Computed values

[DFT (PBEsol)] CSiTiV (Pmm2, no. 25) (remark: without LO-TO splitting): ω_max(Γ) = 743 cm-1
[DFT (PBEsol)] NbPd (P4/nmm, no. 129) (remark: without LO-TO splitting): ω_max(Γ) = 234 cm-1
[SevenNet-l3i5 (machine-learned potential)] AuLaSnZn2 (I4mm, no. 107) (remark: without LO-TO splitting): ω_max(Γ) = 166 cm-1
[hybrid DFT (HSE06)] Co3NbSi4 (R3, no. 146) (remark: without LO-TO splitting): ω_max(Γ) = 447 cm-1